Calculated properties

Crystal & Symmetry & Case & Method & Result \\
\hline
Eu1 La2 O5 Zn1 & I4/mcm, no. 140 & - & hybrid DFT (HSE06) & theoretical VBM–CBM gap 2.6 eV \\
Se12 Sn1 Th4 Y2 & C2/m, no. 12 & - & DFT (r2SCAN) & mass density 5.72 g cm⁻³; energy above the convex hull of competing phases 80 meV atom⁻¹; E$_{coh}$ per atom 5.28 eV per atom \\
O5 Sb1 V1 & P4$_{1}$2$_{1}$2, no. 92 & - & DFT (r2SCAN) & magnetization M 0.0 Bohr magnetons per atom \\
Mo3 Pd2 & I4/mmm, no. 139 & (001) face & DFT (r2SCAN) & E$_{surf}$ 2.0 J/m2 \\
Cd2 Se1 Te3 Zn2 & C2, no. 5 & - & r2SCAN+rVV10 & mass density 5.73 g cm⁻³; energy above the convex hull of competing phases 23 meV atom⁻¹; E$_{coh}$ per atom 2.61 eV per atom \\
Mg2Co5SiB2 & P4/mbm & (111) surface, no spin & DFT (r2SCAN) & E$_{surf}$ 2.7 J/m2 \\
Ge1 Th1 & P6$_{3}$/mmc, no. 194 & - & DFT (r2SCAN) & rigidity modulus 43 GPa; Young's modulus (Y) 111 GPa \\
ilmenite CdTiO$_{3}$ & R$\bar{3}$, no. 148 & - & r2SCAN+U+rVV10 & magnetization M 0.0 Bohr magnetons per atom \\
Cs3 K1 O6 Te2 & P321, no. 150 & - & DFT (r2SCAN) & lightest principal electron mass 1.42 mₑ; largest principal value of the conduction-band effective mass tensor 5.30 mₑ; energy separation to the next conduction band at the CBM 1.06 eV; minimum CB to CB+1 separation ΔE$_{min}$ around the CBM 0.55 eV; magnitude of the exchange splitting of the conduction band edge 0.00 eV; effective hole mass m$_{h}$* along the direction of smallest mass 1.76 mₑ \\
Al7 Li1 N6 O2 & P2/m, no. 10 & - & DFT (r2SCAN) & ΔH$_{f}$ -1.9 eV per atom \\
Ge3 Ti4 W1 & I4/mcm, no. 140 & - & DFT (r2SCAN) & ΔH$_{f}$ -0.6 eV per atom \\
Hf1 Nb3 O13 Pb3 Tl1 & R3, no. 146 & - & DFT (r2SCAN) & mass density 8.03 g cm⁻³; E$_{coh}$ per atom 5.98 eV per atom \\
Be(HCO$_{3}$)$_{2}$ & C2/c, no. 15 & (001) face & r2SCAN+rVV10 & semilocal IP 8.29 eV; semilocal EA 1.44 eV \\
Co3 Pt1 & Pmma, no. 51 & - & DFT (r2SCAN) & bulk modulus K 211 GPa \\
Ba5 Hf1 In3 O18 Ta3 & P2$_{1}$/m, no. 11 & neutral indium monovacancy (VIn), In-rich regime & DFT (r2SCAN) & defect formation energy 0.4 eV \\
Ni1 Sc2 & Fd$\bar{3}$m, no. 227 & compare: structure & DFT (PBEsol) & V$_{0}$ (PBEsol) 17.72 Å³ per atom; PBEsol formation energy -0.356 eV per atom \\
RhBi2 & P21/c & - & DFT (r2SCAN) & rigidity modulus 44 GPa; Young's modulus (Y) 115 GPa \\
Be4 F16 Hg1 Mg3 & P$\bar{4}$, no. 81 & - & DFT (r2SCAN) & mass density 4.43 g cm⁻³; energy above the convex hull of competing phases 77 meV atom⁻¹; E$_{coh}$ per atom 4.77 eV per atom \\
Ca3 Pt2 & P4/mbm, no. 127 & (301) face & DFT (r2SCAN) & E$_{vac}$ − E$_{F}$ 3.0 eV \\
Cl2 In1 Tl1 & Amm2, no. 38 & - & r2SCAN+rVV10 & volume 29 Å³ per atom \\
ZnSc$_{2}$Se$_{4}$ spinel & - & - & r2SCAN+rVV10 & volume 24 Å³ per atom \\
Ba4 Cu3 O10 S1 & I$\bar{4}$3m, no. 217 & - & r2SCAN+U & site magnetic moment (max.) 0.52 μB; μ$_{0M}$ 0.00 T; magnetic energy difference ΔE = E$_{other}$ − E$_{FM}$ (lowest-energy other order) -136 meV per magnetic atom \\
Rh2 Sc1 Sn1 & I4/mmm, no. 139 & - & DFT (r2SCAN) & magnetization M 0.0 Bohr magnetons per atom \\
MnP-type PdSi & - & (111) face & r2SCAN+rVV10 & E$_{vac}$ − E$_{F}$ 4.8 eV \\